DFT results

DFT-r2SCAN gives TaNbC₂ (P6₃/mmc) a net magnetic moment of 0.00 μB per atom. r2SCAN+U predicts that CrTiO3 (Cmmm) has a net magnetic moment of 0.00 μB per atom. HSE06+D3 gives LiSnF3 (P63mc) a net magnetic moment of 0.00 μB per atom. r2SCAN+rVV10 predicts that Hg₃InBr₃Cl₃ (R3̄) has a net magnetic moment of 0.00 μB per atom. DFT-r2SCAN gives Th₃N₄ (R3̄m) a net magnetic moment of 0.00 μB per atom. DFT-PBE predicts that Ti₃SnB (Pm3̄m) has a net magnetic moment of 0.00 μB per atom. DFT-r2SCAN predicts that Na₃Sb₃O₈ (P3̄) has a net magnetic moment of 0.00 μB per atom. r2SCAN+rVV10 gives CaLu₂Te₄ (C2/m) a net magnetic moment of 0.00 μB per atom.